Simulation summary

SevenNet-l3i5 (machine-learned potential) predicts that a Pb substitutional on Tl (PbTl) in I2KTl (R-3m) (1/7 substitution) has a substitution energy of 0.50 eV.